PBEsol run on Ga3B4As7 (Cm), neutral Ga_{B} defect (site 3 of 4), 42-atom cell finished: calculated largest energy gap near the Fermi level = 0.252 eV
PBE run on PdNiSi2 (Pmc21) finished: DOS within ~0.2 eV of EF = 0.260 states/eV per atom
MACE-MPA-0 (machine-learned potential) run on ordered TiSi0.5Ge0.5 (Pmmm) finished: arithmetic mean of the Voigt and Reuss shear moduli = 35.92 GPa, polycrystalline Young's modulus (Hill) = 97.51 GPa
LDA run on rhombohedral Bi2Se3 (R-3m), sheet, 1 layer finished: E_vac − E_VBM = 5.96 eV